HISS gives a (11-20)-oriented Zr3N4 surface [R-3m, rhombohedral] (6.8 Å thick layer) an ionization potential (IP) of 4.52 eV.
PBEsol gives a (100)-oriented slab of ordered Cs0.6Rb0.4I (thickness ≈ 8 Å, indexed as {211} in the underlying cubic cell) an ionization potential (IP) of 4.71 eV.
PBEsol+D3 predicts that a (010)-oriented SrLiAs surface [Pnma, orthorhombic] (11.2 Å thick layer) has an ionization potential (IP) of 2.73 eV.
HSE12s gives a (001)-oriented CuNaF3 surface [Pnma, orthorhombic] (5.4 Å thick layer) an ionization potential (IP) of 8.66 eV.
r2SCAN+rVV10 gives a (11-20)-oriented CsNiCl3-type CoRbCl3 surface (6.9 Å thick layer) (remark: doubtful: the run may have ended in a false, metastable or unconverged electronic or spin state) an ionization potential (IP) of 5.73 eV.
r2SCAN gives the (100) surface of Sr2Zn3As2O2 [I4/mmm] (6.1 Å film) an ionization potential (IP) of 3.94 eV.
SCAN gives a (001)-oriented TlCl surface [Fm-3m, cubic] (12.7 Å thick layer) an ionization potential (IP) of 5.89 eV.
HSE06 predicts that a (100)-oriented slab of InNa4Br5 (parent-cubic {310} orientation, thickness of about 14 Å, with replacement of the outermost sodium by potassium) has an ionization potential (IP) of 3.96 eV.
optPBE-vdW gives a (11-20)-oriented ordered In0.75Al0.25As surface [P3m1, trigonal] (6.3 Å thick layer) an ionization potential (IP) of 5.43 eV.
PBEsol+D3 gives an isolated sheet of ordered In0.5Ga0.5Se [C2/m, monoclinic] (2-layer slab) an ionization potential (IP) of 5.41 eV.
r2SCAN+rVV10 predicts that the (11-20) surface of PbMn2Cl6 [P-31m] (12.9 Å film) has an ionization potential (IP) of 6.44 eV.
r2SCAN+D4 predicts that a (100)-oriented AlInTe3 surface [P2_1/c, monoclinic] (12.4 Å thick layer) has an ionization potential (IP) of 5.68 eV.
r2SCAN+D3(BJ) gives a sheet of Bi5SbSe2Te7 [Cm] (2 layers) (remark: doubtful) an ionization potential (IP) of 5.26 eV.
r2SCAN predicts that the (11-20) surface of CaLaAsSe [R3m] (12.8 Å film) has an ionization potential (IP) of 3.91 eV.
PBEsol predicts that a (001)-oriented PbCuAsO4 surface [P-1, triclinic] (15.0 Å thick layer) has an ionization potential (IP) of 6.50 eV.
vdW-DF3-opt2 gives an isolated sheet of AlPSe3 [R3, rhombohedral] (2-layer slab) (remark: doubtful) an ionization potential (IP) of 4.53 eV.
HSE06 predicts that the (010) surface of Zr2N2O [C2/m] (4.3 Å film) has an ionization potential (IP) of 5.39 eV.
SCAN+rVV10 predicts that a (110)-oriented V2SrO6 surface [C2/m, monoclinic] (10.0 Å thick layer) (remark: doubtful: the cells may differ in a second way, such as a distortion that only some of them made, so their differences needn't come from the stated change) has an ionization potential (IP) of 6.71 eV.
SOGGA predicts that the (100) surface of YCuS2 [Pnma] (13.3 Å film) has an ionization potential (IP) of 5.40 eV.
PBEsol predicts that a (11-20)-oriented SrLiP surface [P-6m2, hexagonal] (10.6 Å thick layer) has an ionization potential (IP) of 3.09 eV.
rev-vdW-DF2 predicts that a (110)-oriented TiS surface [I4_1md, tetragonal] (11.3 Å thick layer) has an ionization potential (IP) of 3.52 eV.
PBEsol predicts that the (100) surface of Cd3SSeTe [Imm2] (8.7 Å film) has an ionization potential (IP) of 5.42 eV.
r2SCAN predicts that the (010) surface of MgZn3SeTe3 [Cm] (6.4 Å film) has an ionization potential (IP) of 5.78 eV.
mBEEF gives a (100)-oriented ordered Cd0.2Hg0.8S0.2Se0.8 surface [Imm2, orthorhombic] (8.6 Å thick layer) an ionization potential (IP) of 5.81 eV.